First-principles data

[DFT (LDA)] PtPbNi2O6 (#146), neutral interstitial lithium atom (Li_i), 40-atom supercell, referenced to the pure elements (remark: doubtful: it includes the strain energy of another functional's geometry): E_f = -2.66 eV
[DFT-PBEsol] GaNi2S3 (#9): Debye temperature ΘD from the average sound velocity = 287.2 K
[DFT (r2SCAN)] V2MnBaLi2O8 (#147), neutral oxygen vacancy defect (Va_O) (4-fold site), 42-atom supercell: maximum change in position of a host atom = 0.172 angstrom
[hybrid DFT (HSE06)] SnZnAg2S4 (#121), silver-site platinum (Pt_Ag), 1 out of 8 (remark: doubtful: it includes the strain energy of another functional's geometry): substitutional energy = 1.69 eV
[DFT (LDA)] GaAlFe6Si4 (#191): formation energy from the elements = -0.44 eV/atom
[DFT-PBEsol] PdMg11Ca (#2), neutral magnesium vacancy defect (Vac_Mg) (next to 2 Ca, 9 Mg and 1 Pd), 26-atom supercell, referenced to the pure elements: E_f = 0.84 eV
[DFT (r2SCAN)] (110)-oriented Al2CuPtRu2 surface (#123), slab thickness = 6.4 Å: surface energy γ = 1.99 J/m^2
[r²SCAN+rVV10] 6R-TaS2, tantalum-site lead (Pb_Ta) (site 2 of 2), 1 out of 8: unit-cell edge length a = 3.422 angstrom, mean distance between the dopant and its 6 nearest neighbours = 2.725 angstrom, volume change per atom = 4.879 %
[hybrid DFT (HSE06)] BaCaIr2N2 (P-4m2), neutral Ba vacancy, 24-atom cell, from the pure elements (remark: doubtful: it includes the strain energy of another functional's geometry): E_f = 4.26 eV
[DFT (r2SCAN)] TiGeSi2O8 (Pm), Al substituting for Ge, 1 in 4: unit-cell edge length a = 4.336 angstrom, cell length b = 2.784 angstrom, lattice parameter c = 8.761 angstrom, mean distance between the dopant and its 6 nearest neighbours = 1.883 angstrom, volume change per atom = -0.197 %
[r²SCAN+D4] CdHgZnTe3 (P3m1), In substituting for Zn (site 2 of 2), 1 in 8 (remark: doubtful): substitutional energy = 0.75 eV
[DFT (r2SCAN)] Sn2Te5 (C2/m), (010) surface, 6.4 Å film: EA = 4.41 eV